Computed values

rev-vdW-DF2 run on H absorbed interstitially just beneath the TiSi(210) surface with Si/Ti termination, axes b < c < a, the most weakly bound atom of an adsorbed layer of 10.3 H atoms/nm² (10 per cell), with the others left on the surface, most stable site up to 2.15 Å deep (remark: this method missed its lab check on pure metals) finished: ΔE relative to on-surface H = -0.02 eV
rev-vdW-DF2 run on ferromagnetic Ni(111) with subsurface interstitial H, H coverage 10.5 atoms/nm² (5 per cell), most weakly bound atom at its most stable subsurface site within 2.15 Å of the surface, the rest staying adsorbed (remark: this method missed its lab check on pure metals) finished: ΔE relative to on-surface H = 0.59 eV
rev-vdW-DF2 run on subsurface interstitial H in stepped Ru(10-15), H coverage 9.9 atoms/nm² (10 per cell), most weakly bound atom at its most stable subsurface site within 2.15 Å of the surface, the rest staying adsorbed (remark: this method missed its lab check on pure metals) finished: ΔE relative to on-surface H = 0.81 eV